Computed values

When LiPr3Rh3 in Cmcm is calculated with r2SCAN meta-GGA, the density is 7.96 g/cm³, the energy above competing phases is 10 meV/atom and the states at Fermi level is 0.66 per eV per atom.
We ran r2SCAN+rVV10 on AlZnSbS in R3m, No. 160 and found that its energy of formation is -0.53 eV per atom.